RbKNaSb (P6$_{3}$mc, No. 186) by PET-OMAD-S (machine-learned potential) -> Voigt–Reuss–Hill shear modulus 8.63 GPa, E$_{Hill}$ 21.40 GPa, c$_{11}$ 28.79 GPa, c$_{12}$ 8.83 GPa, c$_{13}$ 6.81 GPa, c$_{33}$ 22.14 GPa
VPt2Al (Fm-3m) by hybrid DFT (HSE06) -> minimum optical phonon frequency ω$_{min}$ at the Γ point (imaginary modes negative) 63.31 1/cm
LiNbO3-type ZnSnO3 (R3c), +2.25% uniaxial strain along [0001], other dimensions held by DFT-PBEsol -> computed electronic band gap 1.09 eV [observed: unstrained ZnSnO3 (R3c): band gap 3.4 eV]
MgSeO$_{4}$ (I-4, No. 82) by HSE06+BSE -> lowest direct exciton binding energy 2.995 eV, lowest bright exciton energy 4.573 eV, index of refraction at 589 nm (excitons included) 1.576